First-principles data

crystal, space group, theory, highest zone-centre mode wavenumber from HSE06 neglecting LO/TO splitting [cm^-1], "wavenumber of the largest imaginary mode at the HSE06 level (written as negative, 0 if absent) [cm^-1]", lowest HSE06 optical phonon frequency at Γ (negative if imaginary) [cm^-1], wavenumber of the softest cell-doubling phonon with the HSE06 hybrid functional (negative when imaginary) [cm^-1], upper limit of the phonon spectrum calculated with HSE06 [cm^-1]
Gd1 O4 V2, "I41/amd, no. 141", harmonic phonons in HSE06 (with PBEsol+U's Born charges), 661, -215, -215, -164, 667
Cl1 La1 O4 W1, "Pnma, no. 62", harmonic phonons in HSE06 (as a correction to r2SCAN's), 1010, -72, -16, -72, 1026
O6 Sn1 Ti2, "P-31m, no. 162", harmonic phonons in HSE06 (as a correction to r2SCAN's), 758, -29, -29, 48, 790
Cr5 O14 Sr5, "R-3m, no. 166", harmonic phonons in HSE06 (as a correction to r2SCAN's), 912, -574, -119, -574, 962